DFT results

We ran r2SCAN+rVV10 on wurtzite ZnO containing 8.33 at.% beryllium relative to total cations (ε = -3% (biaxial), (0001) film, Zn<sub>44</sub>Be<sub>4</sub>O<sub>48</sub> SQS supercell, collective wurtzite-to-wurtzite inversion via the layered-hexagonal geometry) and found that its volume per cation at the transition state is 22.46 Å^3, its c/a ratio in the transition-state geometry is 1.771 and its theoretical electronic band gap (at the transition state) is 1.4 eV.